According to LAK with a full core hole on r²SCAN geometries, a hydroxyl's O at interstitial H (charge +1) in In-Ga-Zn oxide (amorphous, 1:3:6 metal atomic ratio) (remark: such values missed their lab check; a learned potential made the glass; some sites aren't minima in HSE06; some sites include a lasting rearrangement of the glass) has a 1σ scatter of the O K-edge XAS center-of-gravity shift over 15 sites of 0.20 eV, a mean O K-edge XAS centroid shift for the 3 sites bonded to 1 Ga and 1 Zn, relative to the same atom in the defect-free structure of 0.92 eV, a mean O K-edge XAS centroid shift for the 3 sites bonded to 1 In and 2 Zn, relative to the same atom in the defect-free structure of 0.99 eV and a shift of the centroid of the O K-edge absorption (relative to the same atom without the defect, mean over the 3 sites where it's bonded to 3 Zn) of 0.92 eV. At the LAK with a full core hole on r²SCAN geometries level, the O atom (of those within 4 Å) whose 1s level changes most at an O vacancy (charge +2) in amorphous InGaZnO4 (remark: such values missed their lab check; a learned potential made the glass; some sites include a lasting rearrangement of the glass) shows a 1σ scatter of the O K-edge XAS center-of-gravity shift over 64 sites of 0.28 eV, a mean O K-edge XAS centroid shift for the 3 sites bonded to 2 Ga and 2 Zn, relative to the same atom in the defect-free structure of -0.08 eV, a mean O K-edge XAS centroid shift for the 4 sites bonded to 2 In and 1 Ga, relative to the same atom in the defect-free structure of -0.23 eV, a shift of the centroid of the O K-edge absorption (relative to the same atom without the defect, mean over the 9 sites where it's bonded to 2 In, 1 Ga and 1 Zn) of -0.02 eV, a mean O K-edge XAS centroid shift for the 6 sites bonded to 3 In and 1 Ga, relative to the same atom in the defect-free structure of -0.31 eV and a mean O K-edge XAS centroid shift for the 4 sites bonded to 3 In and 1 Zn, relative to the same atom in the defect-free structure of -0.09 eV.